{"formula": "Cs3RhF6", "sg": "Fm-3m, cubic", "xc": "BLYP", "remark": "doubtful: it includes the strain energy of another functional's geometry", "total-energy difference E − E_C2/m [meV per atom]": 7.75}
{"formula": "stishovite (SiO2)", "xc": "vdW-DF2", "total-energy difference E − E_C2/m [meV per atom]": -52.82}